## BeZnTe2 in P3m1, (11-20) surface, 8.2 Å film
HSE12s results
EA: 2.99 eV

## Mo₅W₇ in C2/m, (100) surface plane, 6.7 Å thick layer
DFT (r2SCAN) results
surface energy γ: 3.38 J/m²

## Zn₄Rh₅Si in P4/mmm
DFT (PBEsol) results
compression modulus: 209 GPa

## ordered Ga₀.₂₅Al₀.₇₅As in Pmm2
DFT (r2SCAN) results
cell length a: 4.014 Å
b: 8.027 Å
c-axis lattice parameter: 5.675 Å

## SnLaO in P4/nmm
DFT (r2SCAN) results
compression modulus: 66 GPa

## Cd₈S₂Se₅Te in Cm
DFT (r2SCAN) results
theoretical maximum gap around the Fermi energy: 0.740 eV
theoretical energy separation between the highest filled and lowest empty states: 0.740 eV

## ordered La₄Si₀.₅Ge₂.₅ in I4̄, neutral hydrogen in an interstitial position (Hᵢ), 28-atom supercell
hybrid DFT (HSE06) results
remark: doubtful: the average over energy may be far from the value at the Fermi level itself, and can even change the other way
density of states N(E) averaged over approximately EF ± 0.4 eV: 0.384 states/eV per atom

## Ta₃B₂As in P6₃/mmc
DFT (r2SCAN) results
cell length a: 3.348 Å
c-axis lattice parameter: 17.12 Å

## Ga₂AgLa in Cmcm
DFT (r2SCAN) results
V/N: 21.4 A^3/atom

## Ni3Al2AgCu9 in Cm
hybrid DFT (HSE06) results
theoretical bandgap energy: 0.00 eV

## V3Ru in Fm-3m, (110) surface, 8.4 Å film
PET-OMAD-S (machine-learned potential) results
surface energy γ: 2.89 J/m²

## Ba₆O₅F in C2/m, arsenic-for-oxygen substitution (As_O) (site 2 of 3), 1 of 15 replaced
hybrid DFT (HSE06) results
density of states N(E) averaged over approximately EF ± 0.4 eV: 0.149 states/eV per atom

## ZnInF6 in R-3, (11-20) surface, 13.2 Å film
DFT (PBEsol) results
theoretical bandgap energy: 0.00 eV

## Cu₅Rh in R32, neutral copper-site vacancy (V_Cu) (next to 9 Cu and 3 Rh), Cu-rich environment, 24 atoms per supercell
SevenNet-0 (machine-learned potential) results
formation energy: 1.23 eV

## Hg₃Cd₄S₆Se in P1, antimony-for-sulfur substitution (Sb_S) (site 6 of 6), 1 of 12 replaced
r2SCAN+D3(BJ)-ATM results
remark: doubtful: it includes the strain energy of another functional's geometry
energy of substitution: 2.18 eV

## Cs4CrTe4 in I-42m, (110) surface, 15.9 Å film
DFT (PBEsol) results
largest single-site spin moment (m_max): 2.199 μB

## Pb₂MgSSe₂ in P3m1, neutral lead-on-sulfur antisite defect (Pb_S), 24-atom host supercell, chemical potentials taken from the elemental phases
hybrid DFT (HSE06) results
remark: doubtful: it includes the strain energy of another functional's geometry
formation energy: 3.78 eV

## Hg4Se3S in Pm
PET-OMat-S+D3(BJ) (machine-learned potential) results
remark: doubtful: the cell and its end members may not have kept one structure
alloy formation enthalpy from the Pnma parent compounds HgS and HgSe: 3.963 meV atom⁻¹

## Au₂Pd₂V in I4/mmm, (110) surface plane, 3.9 Å thick layer
DFT (r2SCAN) results
work function Φ: 4.95 eV

## Pt₃NiV₂Si₆ in Fmm2
DFT (PBEsol) results
V/N: 15.3 A^3/atom

## Co2AgAl3 in P4/mmm, (110) surface, 8.0 Å film
DFT (PBEsol) results
work function Φ: 4.81 eV

## Ra₄TeSH₄ in Cmmm
hybrid DFT (HSE06) results
polycrystalline shear modulus in the Voigt-Reuss-Hill approximation: 13.23 GPa
Hill-averaged Young's modulus: 34.78 GPa
alloy formation enthalpy from the I4/mmm parent compounds Ra₂TeH₂ and Ra₂SH₂: 24.23 meV atom⁻¹
Poisson's ratio (Voigt–Reuss–Hill average): 0.315
longitudinal sound velocity vl (polycrystalline): 2.746 km/s
transverse sound velocity vt of the polycrystalline aggregate: 1.428 km/s

## Pb3SnSe4 in Cmmm
HSE12 results
theoretical maximum gap around the Fermi energy: 0.361 eV
theoretical energy separation between the highest filled and lowest empty states: 0.361 eV

## Ca2MgRuO6 in C2/m, Li substituting for Mg, 1 in 4
DFT (PBEsol) results
density of states N(E) averaged over approximately EF ± 0.4 eV: 0.406 states/eV per atom
degree of spin polarisation around EF: 48.15 %
net spin magnetization integrated over the cell: 6.842 μB
largest single-site spin moment (m_max): 0.909 μB